{"compound": "ScAl3O6", "space_group": "Cm", "system": "+1.2% biaxial strain in the (100) plane", "method": "mBJ", "remark": "doubtful", "electron effective mass m* [m0]": 2.03}
{"compound": "cubic Ba2LaNbO6", "space_group": "Fm-3m, No. 225", "method": "GGA-PBEsol", "theoretical min. direct gap [eV]": 3.050}
{"compound": "monoclinic ordered Ge0.25Si0.75O2", "space_group": "C2/m, No. 12", "method": "r²SCAN", "directional harmonic mean hole mass ⟨1/m_h*⟩⁻¹ [m0]": 1.244}
{"compound": "monoclinic WPbSi2O8", "space_group": "Pm, No. 6", "method": "GGA-PBE", "remark": "doubtful: the result may have an error that comes from the set-up or the analysis", "average nearest-neighbor distance at the 6-coordinate Pb site [Å]": 2.597}
{"compound": "trigonal Sr3Hf2SnO9", "space_group": "P-3m1, No. 164", "method": "HSE06@PBE", "theoretical band-gap energy [eV]": 6.07}
{"compound": "cubic Cu3Sb2", "space_group": "Pn-3m, No. 224", "method": "PET-OMat-S (machine-learned potential)", "C11 [GPa]": 76.06, "C12 [GPa]": 75.94, "C44 [GPa]": 1.38}
{"compound": "cubic NaAgO", "space_group": "F-43m, No. 216", "method": "HSE", "theoretical min. direct gap [eV]": 0.183}
{"compound": "rhombohedral NaYSeTe", "space_group": "R3m, No. 160", "method": "PET-MAD-S 1.6 (machine-learned potential)", "heat of formation [eV/atom]": -1.80}